DFT results

[transition-state theory on optB88-vdW//r2SCAN+rVV10] a-Al2O3 (7.2 OH/nm²), reaction O-H* + InMe3 → O-InMe2* + CH4 (InMe3 = trimethylindium) at a full inhibitor layer of (dimethylamino)trimethylsilane (bound by SiMe3(NMe2) + H* → SiC3H9* + C2H7N; 2.7 per nm²), less one molecule per cell,, cell footprint 1.11 nm², gas pressure set to 10 Pa (remark: not checked against measurements; one patch of a glass that a learned potential made; the slab has a lower form; with estimated vibrations): Arrhenius activation energy of the reaction from the adsorbed state (250 °C) = 0.83 eV, log10 of the rate constant of the reaction from the adsorbed state in s⁻¹ (250 °C) = 5.2, log10 of the reverse rate constant in s⁻¹ (250 °C) = -7.6, Arrhenius activation energy of desorption of the gaseous product (250 °C) = 0.36 eV, log10 of the rate constant of desorption of the gaseous product in s⁻¹ (250 °C) = 11.3, log10 of the reaction probability per collision (250 °C) = -1.9
[transition-state theory on optB88-vdW//r2SCAN+rVV10] bare noncrystalline HfO2, reaction [C6H5N]H* + HfCl4 → [C6H5N]HfCl3* + HCl at a full inhibitor layer of aniline (bound by aniline → C6H6N* + H*; 1.7 per nm²), less one molecule per cell,, cell footprint 1.19 nm², gas pressure set to 10 Pa (remark: not checked against measurements; from a constrained structure, not a true saddle; one patch of a glass that a learned potential made; the reference layer relaxed to a lower form; the true top may be higher; with estimated vibrations): Arrhenius activation energy of the reaction from the adsorbed state (250 °C) = 1.79 eV, log10 of the rate constant of the reaction from the adsorbed state in s⁻¹ (250 °C) = -4.2, log10 of the reaction probability per collision (250 °C) = 0.0
[transition-state theory on r2SCAN+rVV10] a-SiO2 (4.1 OH/nm²), reaction O-H* + MoO2Cl2 → O-MoO2Cl* + HCl at a full inhibitor layer of (dimethylamino)dimethyl(3,3,3-trifluoropropyl)silane (bound by SiMe2(C2H4CF3)(NMe2) + H* → SiC5H10F3* + C2H7N; 2.1 per nm²), less one molecule per cell,, cell footprint 1.45 nm², gas pressure set to 10 Pa (remark: not checked against measurements; one patch of a glass that a learned potential made; the slab has a lower form; with estimated vibrations): Arrhenius activation energy of the reaction from the adsorbed state (400 °C) = 0.81 eV, log10 of the prefactor of the reaction from the adsorbed state in s⁻¹ (400 °C) = 13.2, log10 of the rate constant of the reaction from the adsorbed state in s⁻¹ (400 °C) = 7.1, log10 of the reverse rate constant in s⁻¹ (400 °C) = 11.4, log10 of the reaction probability per collision (400 °C) = -5.9
[transition-state theory on rev-vdW-DF2//r2SCAN+rVV10] bare (110) face of tungsten, reaction Hf(NMe2)4 → C8H23HfN4* + H* (by C-H scission; Hf(NMe2)4 = tetrakis(dimethylamido)hafnium) at a full inhibitor layer of pinacolborane (bound by HBpin → BC6H12O2* + ½ H2; 2.7 per nm²), cell footprint 1.48 nm², gas pressure set to 10 Pa (remark: not checked against measurements; with estimated vibrations): Arrhenius activation energy of the reaction from the adsorbed state (250 °C) = 2.17 eV, log10 of the rate constant of the reaction from the adsorbed state in s⁻¹ (250 °C) = -12.4, log10 of the reaction probability per collision (250 °C) = -26.2
[transition-state theory on optB88-vdW//r2SCAN+rVV10] bare (111) face of copper, reaction [C2H2N3]* + Ru(tmm)(CO)3 → [C2H2N3]Ru(tmm)(CO)2* + CO (Ru(tmm)(CO)3 = tricarbonyl(trimethylenemethane)ruthenium) at a full inhibitor layer of 1,2,4-triazole (bound by triazole → C2H2N3* + ½ H2; 5.4 per nm²), cell footprint 1.48 nm², gas pressure set to 10 Pa (remark: not checked against measurements; an unconfirmed saddle; with estimated vibrations): Arrhenius activation energy of the reaction from the adsorbed state (250 °C) = 1.08 eV, log10 of the rate constant of the reaction from the adsorbed state in s⁻¹ (250 °C) = 2.2, log10 of the reverse rate constant in s⁻¹ (250 °C) = 6.6, log10 of the reaction probability per collision (250 °C) = -10.9
[transition-state theory on optB88-vdW//r2SCAN+rVV10] clean TiN(100), reaction Ru(tmm)(CO)3 → Ru(tmm)(CO)2* + CO* (Ru(tmm)(CO)3 = tricarbonyl(trimethylenemethane)ruthenium) at a full inhibitor layer of acetone (bound by acetone → C3H5O* + ½ H2; 3.4 per nm²), cell footprint 1.78 nm², gas pressure set to 10 Pa (remark: not checked against measurements; from a constrained structure, not a true saddle; its electronic state is in doubt; with estimated vibrations): Arrhenius activation energy of the reaction from the adsorbed state (250 °C) = 1.48 eV, log10 of the rate constant of the reaction from the adsorbed state in s⁻¹ (250 °C) = -1.2, log10 of the forward rate per site in s⁻¹, ignoring the reverse reaction (250 °C) = -9.8
[transition-state theory on rev-vdW-DF2//r2SCAN+rVV10] bare (0001) face of cobalt, reaction MoO2Cl2 → MoOCl2* + O* at a full inhibitor layer of butylphosphonic acid (bound by BuPO3H2 → PC4H10O3* + ½ H2; 5.4 per nm²), cell footprint 1.47 nm², gas pressure set to 10 Pa (remark: not checked against measurements; a higher saddle may lie on the way; an unconfirmed saddle; the inhibitors move aside, over an unknown barrier; the top may be a constrained point on the way into the layer; with estimated vibrations): Arrhenius activation energy of the reaction from the adsorbed state (400 °C) = 4.42 eV, log10 of the rate constant of the reaction from the adsorbed state in s⁻¹ (400 °C) = -20.6, log10 of the reverse rate constant in s⁻¹ (400 °C) = -3.5, log10 of the forward rate per site in s⁻¹, ignoring the reverse reaction (400 °C) = -31.2
[transition-state theory on rev-vdW-DF2//r2SCAN+rVV10] Mo(110), with half a layer of O in threefold hollows (2×1), reaction [C4H9S]* + Hf(NMe2)4 → NMe2* + [C4H9S]Hf(NMe2)3 (Hf(NMe2)4 = tetrakis(dimethylamido)hafnium) at a full inhibitor layer of butanethiol (bound by BuSH → C4H9S* + ½ H2; 5.0 per nm²), 1.82 nm² cell, gas at 10 Pa (remark: not checked against measurements; from a constrained structure, not a true saddle; with estimated vibrations): Arrhenius activation energy of the reaction from the adsorbed state (250 °C) = 4.01 eV, log10 of the rate constant of the reaction from the adsorbed state in s⁻¹ (250 °C) = -30.9, log10 of the reaction probability per collision (250 °C) = -45.2
[transition-state theory on r2SCAN+rVV10] bare c-TaN(100) (distorted), reaction Mo(C6H6)2 → Mo(C6H6)* + C6H6*, cell footprint 1.54 nm², gas pressure set to 10 Pa (remark: this method missed its lab check on sticking probabilities; a lower, reacted state exists; a structure isn't fully relaxed; from a constrained structure, not a true saddle; the ideal slab's distortion is peculiar to this cell; with estimated vibrations): Arrhenius activation energy of the reaction from the adsorbed state (250 °C) = 0.11 eV, log10 of the prefactor of the reaction from the adsorbed state in s⁻¹ (250 °C) = 11.9, log10 of the rate constant of the reaction from the adsorbed state in s⁻¹ (250 °C) = 10.8, log10 of the reaction probability per collision (250 °C) = 0.0
[transition-state theory on optB88-vdW//r2SCAN+rVV10] bare (0001) face of ruthenium, reaction Ru(EtCp)2 → C14H17Ru* + H* (by C-H scission; Ru(EtCp)2 = bis(ethylcyclopentadienyl)ruthenium) at a full inhibitor layer of butyl(dimethylamino)dimethylsilane (bound by SiMe2(nBu)(NMe2) → SiC8H20N* + ½ H2; 1.9 per nm²), less one molecule per cell,, cell footprint 1.57 nm², gas pressure set to 10 Pa (remark: not checked against measurements; an unconfirmed saddle; the inhibitors move aside, over an unknown barrier; with estimated vibrations): Arrhenius activation energy of the reaction from the adsorbed state (250 °C) = 0.95 eV, log10 of the rate constant of the reaction from the adsorbed state in s⁻¹ (250 °C) = 3.9, log10 of the reverse rate constant in s⁻¹ (250 °C) = -10.2, log10 of the reaction probability per collision (250 °C) = -2.0
[transition-state theory on rev-vdW-DF2//r2SCAN+rVV10] (2×1)-reconstructed Si(100) with each dimer capped by one OH and one H (OH groups all on the same side of the row), reaction O-H* + MoCl5 → O-MoCl4* + HCl at a full inhibitor layer of (dimethylamino)trimethylsilane (bound by SiMe3(NMe2) + H* → SiC3H9* + C2H7N; 3.4 per nm²), less one molecule per cell,, cell footprint 1.18 nm², gas pressure set to 10 Pa (remark: not checked against measurements; an electron may have moved between the precursor and the surface; its electronic state is in doubt; with estimated vibrations): Arrhenius activation energy of the reaction from the adsorbed state (400 °C) = 1.30 eV, log10 of the rate constant of the reaction from the adsorbed state in s⁻¹ (400 °C) = 1.4
[transition-state theory on rev-vdW-DF2//r2SCAN+rVV10] clean NiAl(110), reaction HfCp(NMe2)3 → C11H22HfN3* + H* (by C-H scission; HfCp(NMe2)3 = (cyclopentadienyl)tris(dimethylamido)hafnium), cell footprint 0.92 nm², gas pressure set to 10 Pa (remark: this method missed its lab check on sticking probabilities; crowded by its periodic images): Arrhenius activation energy of the reaction from the adsorbed state (250 °C) = 1.09 eV, log10 of the rate constant of the reaction from the adsorbed state in s⁻¹ (250 °C) = 4.9